PBE+U predicts that MnO<sub>9</sub>Sr<sub>2</sub>V<sub>2</sub> [P2<sub>1</sub>] has a mean atomic volume of 14.3 Å^3/atom.
DFT-PBEsol gives TiNbSi4 [Amm2] a mean atomic volume of 14.4 Å^3/atom.
GW (G0W0@PBEsol) predicts that Na3OCl [Pm-3m] (+1% biaxial strain in the (111) plane) has a calculated band gap of 4.04 eV.
DFT-PBE gives CaF2-type cobalt disilicide a second-order elastic constant C<sub>44</sub> of 86.82 GPa. Measurements on it find a C44 of 84 GPa (single crystal, 298 K, ultrasonic).
optB88-vdW predicts that BPt<sub>4</sub>Y [P6/mmm] has a DOS within ~0.4 eV of E<sub>F</sub> of 0.366 states/eV per atom.
HSEsol predicts that Li6MnCl8 [Fm-3m] has a largest on-site spin moment of 4.545 μB.
rev-vdW-DF2 gives AlBAs2 [C2/m] a mean atomic volume of 18.4 Å^3/atom.
DFT-r2SCAN predicts that a nanosheet of HfS<sub>4</sub>Zr has an E<sub>vac</sub> − E<sub>VBM</sub> of 6.78 eV.